Formula, Case, Functional, Remark, Result
the gas-phase dissociative ionization e⁻ + SnFI → SnI + F⁺ + 2 e⁻, -, B2GP-PLYP-D3(BJ)//ωB97X-D3(BJ), not checked against measurements, reaction threshold energy from thermochemistry at 0 K 22.30 eV
gaseous CH2NH2, name: aminomethyl radical, CCSD(T)//ωB97X-D3(BJ), not checked against measurements, VIE 6.91 eV